First-principles data

According to PBEsol, SnGePb in P3m1 has an E$_f$ of 0.24 eV atom⁻¹. At the PBEsol level, LuIn$_2$Te$_2$S$_2$ in Cm shows an E$_f$ of -0.78 eV atom⁻¹. At the vdW-DF3-opt1 level, Hg3MgSe4 in R3m shows an E$_f$ of -0.42 eV atom⁻¹. According to r2SCAN, MnSc$_2$S$_2$Se$_2$ in P1 has an E$_f$ of -1.57 eV atom⁻¹.